DFT results

Crystal	Symmetry	System	Functional	Result
Fe8VO32P7	No. 1	-	r2SCAN+U	ρ 2.59 g/cc; energy relative to the most stable decomposition products 35 meV per atom
MnP-type PdGe	No. 62	(011) surface plane	DFT-PBEsol	surface energy σ 1.12 J m-2
Sc2Te3	No. 166	-	r2SCAN+rVV10	computed minimum direct energy gap 1.37 eV
TiHf12N7	No. 148	(10-11) surface plane	DFT-r2SCAN	surface energy σ 2.06 J m-2